Computed values

[ωB97M-V//ωB97X-D3(BJ)] gas-phase dissociative ionization e⁻ + PtMe2(cod) → PtMe(cod) + CH3⁺ + 2 e⁻, cod: 1,5-cyclooctadiene (remark: not checked against measurements): thermochemical threshold energy at 0 K = 12.78 eV
[B2GP-PLYP-D3(BJ)//ωB97X-D3(BJ)] the gas-phase dissociative ionization e⁻ + GaMe2(OSiMe3) → GaMe2⁺ + OSiMe3 + 2 e⁻ (remark: not checked against measurements): thermochemical threshold energy at 0 K = 10.86 eV
[B2GP-PLYP-D3(BJ)//ωB97X-D3(BJ)] gas-phase dissociative electron attachment e⁻ + Mo(CNMe) → Mo⁻ + CNMe, CNMe: methyl isocyanide (remark: not checked against measurements; a ground state's spin is unsure; spin-contaminated): thermochemical threshold energy at 0 K = 0.06 eV
[r²SCAN-D4//ωB97X-D3(BJ)] gas-phase dissociative electron attachment e⁻ + GaCl2(OiPr) → GaCl(OiPr) + Cl⁻ (remark: not checked against measurements): thermochemical threshold energy at 0 K = 0.57 eV
[CCSD(T)//ωB97X-D3(BJ)] gas-phase dissociative electron attachment e⁻ + Si(vinyl) → Si⁻ + C2H3 (remark: not checked against measurements): thermochemical threshold energy at 0 K = 2.01 eV
[r²SCAN-D4//ωB97X-D3(BJ)] electron-impact ion-pair formation from gas-phase MnO3Cl giving rearranged MnO3⁺ and Cl⁻ (remark: not checked against measurements; the double hybrid and the other functionals disagree): thermochemical threshold energy at 0 K = 10.62 eV
[r²SCAN-D4//ωB97X-D3(BJ)] NbBr3⁺ + Br + 2e⁻ channel in electron ionization of gaseous NbBr4 (remark: not checked against measurements): thermochemical threshold energy at 0 K = 11.25 eV
[PBE0-D3(BJ)//ωB97X-D3(BJ)] gas-phase ion-pair formation e⁻ + ZnCl(NEtMe) → ZnCl⁻ + NEtMe⁺ (rearranged) + e⁻ (remark: not checked against measurements): thermochemical threshold energy at 0 K = 5.95 eV
[r²SCAN-D4//ωB97X-D3(BJ)] the gas-phase dissociative electron attachment e⁻ + SnHCl → SnH⁻ + Cl (remark: not checked against measurements): thermochemical threshold energy at 0 K = 2.56 eV
[CCSD(T)//ωB97X-D3(BJ)] gas-phase dissociative electron attachment e⁻ + (CH2SiH3)2 → SiH3CH2CH2⁻ (as loosely held pieces) + SiH3, parent molecule: 1,4-disilabutane (remark: not checked against measurements): thermochemical threshold energy at 0 K = 2.88 eV
[ωB97M-V//ωB97X-D3(BJ)] gas-phase dissociative electron attachment e⁻ + IrCp(NH3) → Ir(NH3) + Cp⁻ (remark: not checked against measurements): thermochemical threshold energy at 0 K = 1.71 eV
[r²SCAN-D4//ωB97X-D3(BJ)] gas-phase DEA reaction MoOF + e⁻ → MoF⁻ + O (remark: not checked against measurements; a ground state's spin is unsure): thermochemical threshold energy at 0 K = 5.90 eV
[PBE0-D3(BJ)//ωB97X-D3(BJ)] dissociative electron capture by gaseous Cr(CO)4 to form the Cr(CO)3⁻ anion and neutral CO (remark: not checked against measurements; the double hybrid and the other functionals disagree; a ground state's spin is unsure): thermochemical threshold energy at 0 K = 0.11 eV
[r²SCAN-D4//ωB97X-D3(BJ)] the gas-phase dissociative ionization e⁻ + MgH(NH2) → Mg(NH2) + H⁺ + 2 e⁻ (remark: not checked against measurements): thermochemical threshold energy at 0 K = 16.46 eV
[r²SCAN-D4//ωB97X-D3(BJ)] gas-phase dissociative ionization e⁻ + ZnCl(OtBu) → Zn(OtBu) + Cl⁺ + 2 e⁻ (remark: not checked against measurements): thermochemical threshold energy at 0 K = 17.48 eV
[PBE0-D3(BJ)//ωB97X-D3(BJ)] formation of rearranged O2CH⁺ from Al(O2CH) by electron impact in the gas phase (other products: Al + 2e⁻) (remark: not checked against measurements): thermochemical threshold energy at 0 K = 12.81 eV
[B2GP-PLYP-D3(BJ)//ωB97X-D3(BJ)] gas-phase dissociative electron attachment e⁻ + Ir(acac)(C4H6) → Ir(acac)⁻ + 1,3-C4H6, acac: acetylacetonato, ligand: butadiene (remark: not checked against measurements; a ground state's spin is unsure): thermochemical threshold energy at 0 K = 3.78 eV
[PBE0-D3(BJ)//ωB97X-D3(BJ)] the gas-phase dissociative electron attachment e⁻ + CrCl2 → CrCl⁻ + Cl (remark: not checked against measurements; a ground state's spin is unsure): thermochemical threshold energy at 0 K = 2.62 eV
[PBE0-D3(BJ)//ωB97X-D3(BJ)] gas-phase dissociative ionization e⁻ + MoCl4(OtBu) → MoCl4⁺ + OtBu + 2 e⁻ (remark: not checked against measurements): thermochemical threshold energy at 0 K = 11.20 eV
[r²SCAN-D4//ωB97X-D3(BJ)] gas-phase ion-pair formation e⁻ + GeHMeCl → GeHCl⁻ + CH3⁺ + e⁻ (remark: not checked against measurements): thermochemical threshold energy at 0 K = 10.49 eV
[B2GP-PLYP-D3(BJ)//ωB97X-D3(BJ)] gas-phase ion-pair formation e⁻ + CH2C≡CH → CH2C⁺ + CH⁻ + e⁻, parent molecule: propargyl radical (remark: not checked against measurements): thermochemical threshold energy at 0 K = 16.89 eV
[PBE0-D3(BJ)//ωB97X-D3(BJ)] gas-phase dissociative ionization e⁻ + Si(nBu)F3 → Si(nBu)F2 + F⁺ + 2 e⁻ (remark: not checked against measurements): thermochemical threshold energy at 0 K = 24.21 eV
[PBE0-D3(BJ)//ωB97X-D3(BJ)] gas-phase dissociative ionization e⁻ + SnCl4(SMe2) → SnCl3(SMe2) + Cl⁺ + 2 e⁻ (remark: not checked against measurements): thermochemical threshold energy at 0 K = 16.29 eV
[ωB97M-V//ωB97X-D3(BJ)] polar dissociation of an isolated InH2Br molecule to InHBr⁺ and H⁻ by electron impact (remark: not checked against measurements): thermochemical threshold energy at 0 K = 9.41 eV
[B2GP-PLYP-D3(BJ)//ωB97X-D3(BJ)] gas-phase ion-pair formation e⁻ + Hf(NMe2)(OH)2 → Hf(OH)2⁺ + NMe2⁻ + e⁻ (remark: not checked against measurements): thermochemical threshold energy at 0 K = 9.92 eV
[B2GP-PLYP-D3(BJ)//ωB97X-D3(BJ)] the gas-phase dissociative ionization e⁻ + FeF(CO) → FeF⁺ + CO + 2 e⁻ (remark: not checked against measurements; spin-contaminated): thermochemical threshold energy at 0 K = 9.69 eV
[r²SCAN-D4//ωB97X-D3(BJ)] dissociative electron attachment to gas-phase WSCl4 yielding Cl⁻ and WSCl3 (remark: not checked against measurements): thermochemical threshold energy at 0 K = -0.45 eV
[r²SCAN-D4//ωB97X-D3(BJ)] the gas-phase ion-pair formation e⁻ + P(CF3)3 → P(CF3)2⁻ + CF3⁺ + e⁻ (remark: not checked against measurements): thermochemical threshold energy at 0 K = 9.18 eV
[r²SCAN-D4//ωB97X-D3(BJ)] gas-phase ion-pair formation e⁻ + Si(OH)(OEt)2 → Si(OH)(OEt)⁺ + OEt⁻ + e⁻ (remark: not checked against measurements): thermochemical threshold energy at 0 K = 9.73 eV
[B2GP-PLYP-D3(BJ)//ωB97X-D3(BJ)] ionizing electron–MnI(CO)4 collision in the gas phase that yields the MnI(CO)3 cation, a neutral CO fragment and 2 free electrons (remark: not checked against measurements): thermochemical threshold energy at 0 K = 9.12 eV
[r²SCAN-D4//ωB97X-D3(BJ)] fragmentation of a free BiCl molecule into Bi⁺ + Cl⁻ by inelastic electron scattering (remark: not checked against measurements; an atom's spin-orbit lowering may be too small): thermochemical threshold energy at 0 K = 7.07 eV
[PBE0-D3(BJ)//ωB97X-D3(BJ)] gas-phase dissociative electron attachment e⁻ + GeEt2 → GeEt⁻ + C2H5 (remark: not checked against measurements): thermochemical threshold energy at 0 K = 1.56 eV